Simulation summary

InAu2Bi (Pm), pressure: 8 GPa by MS1 -> calculated E_g 0.0 eV
C3BrN (P21/m) by HSE06+D3 -> calculated E_g 4.9 eV
WTi5 (R32), same cell size and shape as WAl5 by PBEsol+SOC -> calculated E_g 0.0 eV
Ba2BiSbO5 (P21) by DD-PBE0+SOC -> calculated E_g 3.3 eV
CaMgRh2C2 (Fmmm), same cell size and shape as CaMgRh2N2 by r2SCAN meta-GGA -> calculated E_g 0.0 eV
LuHfN (P-6m2), same cell size and shape as ScHfN by r2SCAN meta-GGA -> calculated E_g 0.0 eV
LaIn2BiTe4 (P2/m) by HISS -> calculated E_g 0.2 eV
Ga2AlAsSb2 (Imm2) by DFT-LDA (remark: doubtful: the gap is so narrow that the bands may be crossed or inverted) -> calculated E_g 0.1 eV
Sc3MgGa2 (P4/mmm) by HSEsol -> calculated E_g 0.0 eV
MgCdGa4O8 (F-43m), same cell size and shape as MgCdIn4O8 by DFT-LDA -> calculated E_g 1.2 eV
ferroelectric LiTaO3, (10-10) plane strained biaxially by +0.8% by r2SCAN+D3(BJ) -> calculated E_g 4.3 eV; vs experiment: unstrained LiTaO3 (R3c): band gap 4.6 eV
SrSnO3 (Imma), under +0.75% shear between [010] and [100] by WC -> calculated E_g 1.8 eV; vs experiment: unstrained SrSnO3 (orthorhombic perovskite, Pnma): band gap 4.27 eV (indirect)
Rb2ZrCl2Br4 (C2/m), under uniaxial strain of +2% in the [010] direction, other dimensions fixed by HSE06 hybrid DFT -> calculated E_g 4.1 eV
GaTeI (P-1) by DFT-LDA -> calculated E_g 0.7 eV
TiSSe (P63mc) by PBEsol+DMFT -> calculated E_g 0.0 eV
rock-salt ZnO (Fm-3m), -1.5% uniaxial strain along [111], other dimensions held by vdW-DF-cx -> calculated E_g 1.1 eV; vs experiment: unstrained ZnO (P63mc): band gap 3.4 eV (298 K)